First-principles data

| formula | symmetry | method | bulk modulus [GPa] |
|---|---|---|---|
| TcFe2LiO6 | P1 | r2SCAN+U | 147 |
| AlLi2BO4 | I-4 | r2SCAN | 128 |